Computed values

[rev-vdW-DF2] Hf(HBr)(NH) on the Hf/N-terminated (100) surface of HfN (remark: the program warned about an electronic state; a pose with a barely broken bond is lower; some starts fell apart, so it may be short-lived): d_min(Hf–N), adsorbate Hf to surface N = 2.10 Å, shortest bond from adsorbate Hf to surface Hf = 3.06 Å, d_min(N–Hf), adsorbate N to surface Hf = 2.11 Å, intra-adsorbate Hf–Br bond length = 2.65 Å, intra-adsorbate Br–H bond length = 1.66 Å, intra-adsorbate Hf–N bond length = 1.97 Å